1. AlN(0001), with NH2 on three in four of the top Al atoms and NH3 on the rest, after adsorbing 1.0 HF per nm², removal of one surface atom as NH3(g), 1.00 nm² cell: rev-vdW-DF2//r2SCAN+rVV10 (remark: not checked against measurements; an upper bound; the polar slab has an unscreened field) removal energy at the easiest site found, with any ligands taken from the surface 0.32 eV
2. amorphous HfO2 with 6.7 OH per nm², reaction [C6H6N]* + MoO2Cl2 → Cl* + [C6H6N]MoO2Cl at a full inhibitor layer of aniline (bound by aniline + OH* → C6H6N* + H2O; 4.2 per nm²), less one molecule per cell,, 1.19 nm² cell: optB88-vdW//r2SCAN+rVV10 (remark: not checked against measurements; one patch of a glass that a learned potential made) ΔE_r for non-interacting reactants going to non-interacting products -0.15 eV
3. Ge(100)-(2×1), with one H on each dimer atom, ordered monolayer of the alkyne C14H26 (Ge-H* + R-C≡CH → Ge-CH=CHR*, R = dodecyl), 3.13 molecules per nm², 1 per cell: BEEF-vdW on rev-vdW-DF2 geometries (remark: this kind of calculation missed its lab check; such changes were mostly too negative) coating-induced vacuum level shift without band bending -0.79 eV
4. Si, substitutional Y impurity, with the pure elements as reservoirs: DFT-HSE06 (remark: a hybrid suits this metal reservoir poorly; not checked against measurements) defect formation enthalpy with the Fermi energy at midgap 2.50 eV, stable charge state q at midgap E_F -1 e, defect formation energy at the valence band maximum (q = -1) 3.07 eV